* CeFe2Si2 (space group I4/mmm): LDA+U density of states within about 0.2 eV of the Fermi level 1.077 states/eV per atom
* Ag2Pd (space group P-3m1), on the lattice of PdZn2: revTPSS density of states within about 0.2 eV of the Fermi level 0.327 states/eV per atom, mean Fermi velocity 8.819 10⁵ m/s
* IrOPY (space group P4/nmm): HSE06 density of states within about 0.2 eV of the Fermi level 0.185 states/eV per atom
* MgPdTe (space group F-43m): v2-sregTM density of states within about 0.2 eV of the Fermi level 0.062 states/eV per atom